DFT results

## C6H5BrN2 (space group P-1)
r²SCAN+D4 results
remark: doubtful
mean electron mass: 7.61 m_e

## Pb2CdZnO2S2 (space group P3m1)
r²SCAN+rVV10 results
remark: doubtful
mean electron mass: 0.39 m_e

## CaIrO3-type MgGeO3, biaxially strained by +1% in the (001) plane
r²SCAN results
mean electron mass: 0.30 m_e

## GaN (space group P42/mnm)
GGA-PBEsol results
mean electron mass: 0.18 m_e
experimental value: GaN (wurtzite): electron mass 0.2 m_e (Gamma valley)

## CaLiBN2 (space group I-4m2, No. 119)
DFT-LDA results
mean electron mass: 0.53 m_e

## Bi2BaO4 (space group R-3m, No. 166)
r²SCAN+D4 results
mean electron mass: 1.86 m_e

## C30H18 (space group P2_1/c, No. 14), P = 4 GPa
HSE06+D3 results
mean electron mass: 1.45 m_e

## InSbSe2 (space group R3m)
optB88-vdW results
mean electron mass: 0.22 m_e

## C4Cl6 (space group R-3m, No. 166), P = 4.5 GPa
HSE06+D3 results
remark: doubtful
mean electron mass: 1.08 m_e

## MgHgBeS3 (space group Imm2, No. 44)
GGA-PBEsol results
mean electron mass: 0.20 m_e

## CdLi2STe (space group P3m1, No. 156), +4.5% biaxial strain parallel to (0001), zero out-of-plane strain
WC results
mean electron mass: 0.14 m_e

## VBaAsO6 (space group P312, No. 149)
DFT-LDA results
mean electron mass: 0.98 m_e

## InSeBr (space group P3m1, No. 156)
HSE06+D3 results
mean electron mass: 0.21 m_e

## Ca3WO6 (space group Fm-3m), at 3 GPa
mBJ results
remark: doubtful
mean electron mass: 1.14 m_e

## Zr6Ag7F31 (space group R-3, No. 148)
GGA-PBEsol results
mean electron mass: 0.68 m_e

## mixed-valence perovskite AuCsBr3, -2.4% biaxial strain parallel to (001), zero out-of-plane strain
r²SCAN results
mean electron mass: 0.12 m_e